{"compound": "Mn3CoMgO8", "space_group": "P63mc", "method": "PBEsol", "remark": "not the ground state", "formation energy per atom [eV per atom]": -1.75}
{"compound": "FeC2", "space_group": "Pmmn", "method": "PET-OMat-S (machine-learned potential)", "formation energy per atom [eV per atom]": 0.47}
{"compound": "Al3BP4", "space_group": "R3m", "method": "HSE06", "formation energy per atom [eV per atom]": -0.46}
{"compound": "Sn2AlCuO6", "space_group": "R3", "method": "SevenNet-0 (machine-learned potential)", "formation energy per atom [eV per atom]": -1.67}